Computed values

Crystal; Space group; System; Method; Remark; Elastic Debye temperature [K]
Ni-Al-Sn compound NiAlSn; No. 216; in the unit cell of NiAlGe; GGA-PBEsol; -; 403.2
CaO6Br2; C2/c; -; GGA-PBEsol; -; 273.6
Rh-Pt compound Rh₆Pt; No. 12; -; HSE; -; 465.9
Ir-Cu-Al compound IrCu₂Al₄; No. 65; -; r²SCAN; -; 501.3
Zr-Cd-Al compound ZrCdAl₂; No. 123; in the unit cell of ZrGaAl₂; r²SCAN; -; 484.5
SrPb2Te3; P-3m1; on the lattice of SrSn2Te3; HSE12; -; 194.8
K₅AgO₂Se; No. 123; in the unit cell of K₅AgO₂Po; HISS; -; 218.7
potassium ytterbium diselenide (KYbSe₂); No. 194; -; GGA-PBEsol; -; 235.3
AgGaCl3Br; P1; -; GGA-PBEsol; -; 101.8
La-Fe-Cu-Al compound LaFeCuAl₅; No. 44; -; HSE; -; 460.3
SiSn; P3m1; -; HSE; -; 338.5
Mo-Ag compound MoAg₇; No. 139; -; EAM (force field); not the ground state; 228.8
ruthenium gold nickel silicide RuAuNi₄Si₆; No. 25; -; r²SCAN; -; 461.3
Mo6C5; C2/m; -; r²SCAN; -; 514.0
Ba₄AsBr₅; No. 71; -; GGA-PBEsol; -; 157.3
strontium selenide Sr₄Se₃; No. 166; -; rev-vdW-DF2; -; 221.7
Ag-Cu compound Ag₇Cu; No. 12; -; PET-OMAD-S (machine-learned potential); -; 249.2
Cd₂ZnC₁₀N₄O₈H₁₄Cl₄; No. 2; -; GGA-PBEsol; -; 270.1
Ir-Cu-Al compound Ir₂CuAl; No. 123; -; GGA-PBEsol; -; 377.5
Sr-Ir-Ni compound SrIrNi; No. 74; -; r²SCAN; -; 277.5
lithium yttrium scandium sulfide Li₂YScS₄; No. 10; in the unit cell of Li₂YScSe₄; r²SCAN; -; 319.9
Rh2Sn3Pb; Fmm2; -; HSE; -; 263.9
MnZn₃Te₂Se₂; No. 35; in the unit cell of MnNi₃Te₂Se₂; r²SCAN; -; 283.1
Al4NP2As; Pmm2; -; PET-MAD-S 1.6 (machine-learned potential); -; 557.4